compound & space group & system & method & remark & net moment [μB/atom] \\
\hline
orthorhombic TiV$_2$Mn (100) & #71 & slab thickness = 4.4 Å & BEEF-vdW & doubtful & 0.50 \\
Cs2ScCoBr6 & P-3m1 & (10-10) surface, 13.1 Å film & DFT-LDA & - & 0.20 \\
LaRuFeSi2 & I-4m2 & (100) surface, 6.2 Å film & DFT (PBEsol) & - & 0.29 \\
PrAlH6 & R-3m & - & mTASK & - & 0.25 \\
monoclinic Pt$_2$Ni$_8$Ga (110) & #12 & slab thickness = 10.4 Å & DFT (PBEsol) & - & 0.39 \\
hexagonal CrPt$_3$ (0001) & #194 & slab thickness = 6.7 Å & DFT (PBEsol) & - & 0.66 \\
orthorhombic Mn$_6$Co$_5$Ga & #65 & - & DFT (PBEsol) & - & 1.98 \\
trigonal SrFeO$_6$I (11$\bar{2}$0) & #149 & slab thickness = 5.2 Å & DFT (PBEsol) & not the ground state; doubtful: two programs disagree under PBEsol & 0.11 \\
cubic MnAu$_2$Ga (110) & #225 & slab thickness = 6.7 Å & WC & - & 1.06 \\
Na$_3$CrO$_4$ & - & (100)-oriented slab, roughly 10 angstroms thick, using the ordered phase's crystallographic axes, outermost oxygen atoms replaced by selenium & r2SCAN meta-GGA & - & 0.12 \\
rhombohedral CrMn$_3$Te$_8$ & #166 & - & HSE06 hybrid DFT & - & 0.98 \\
RuI3 & P-31m & - & r2SCAN+D3(BJ) & - & 0.25 \\
monoclinic Gd$_2$TaNbO$_8$ & #3 & - & PBEsol+SOC & - & 1.16 \\
KFeCl4 & P21/c & (001) surface, 14.6 Å film & DFT (PBEsol) & - & 0.83 \\
tetragonal RhCo$_2$ (101) & #129 & slab thickness = 10.0 Å & DFT (PBEsol) & - & 1.23 \\
Mg4FeRh5 & P4/mmm & (101) surface, 6.0 Å film & DFT (PBEsol) & - & 0.38 \\
EuCl2 & Pnma & (010) surface, 8.8 Å film & DFT (PBEsol) & - & 2.33 \\
rhombohedral NiRhF$_6$ & #148 & - & DFT (PBEsol) & - & 0.37 \\
orthorhombic NpI$_3$ (neptunium(III) iodide) & #63 & isolated sheet, 1-layer & rVV10 & - & 1.00 \\
cubic Cr$_2$Pt$_6$B (111) & #225 & slab thickness = 18.4 Å & r2SCAN meta-GGA & - & 0.80 \\
Ir3RhCo4 & R3m & - & DFT (PBEsol) & - & 0.83 \\
tetragonal Ta$_5$Fe (110) & #123 & slab thickness = 6.7 Å & DFT (PBEsol) & - & 0.08 \\
cubic BaPbUCoO$_6$ & #216 & - & PBEsol+SOC & - & 0.30 \\
Hf5MnFe4 & P4/mmm & (110) surface, 4.4 Å film & HSE06 hybrid DFT & - & 0.74 \\
L21 ErAu$_2$In & - & - & HSE06 hybrid DFT & - & 0.71 \\
triclinic CsVS$_3$ & #2 & - & r2SCAN meta-GGA & - & 0.20 \\
CoAgCu & C2/m & (110) surface, 10.1 Å film & vdW-DF2 & - & 0.53 \\
orthorhombic Rh$_3$Cu$_3$Ni$_2$ & #38 & - & DFT (PBEsol) & doubtful & 0.14 \\
monoclinic SrV$_3$O$_8$ (100) & #12 & slab thickness = 12.9 Å & HSE06 hybrid DFT & - & 0.08 \\
perovskite YRuO$_3$ (001) & - & slab thickness = 5.1 Å & DFT (PBEsol) & - & 0.55 \\
Co2ZnSi & - & (110) film, about 11 Å thick (on the ordered crystal's own axes), with Fe for the outermost Co & HSE06 hybrid DFT & - & 0.66 \\
tetragonal FeIr$_2$Rh (100) & #119 & slab thickness = 3.8 Å & DFT (PBEsol) & - & 0.91 \\